First-principles data

We ran r²SCAN on Pd₉Cu₃B₅ (P-62m) and found that its Fermi-level DOS projected onto Pd 4d orbitals (per eV per Pd atom) is 0.15, its Fermi-level DOS projected onto Cu 3d orbitals (per eV per Cu atom) is 0.10 and its Fermi-level DOS projected onto B 2p orbitals (per eV per B atom) is 0.24.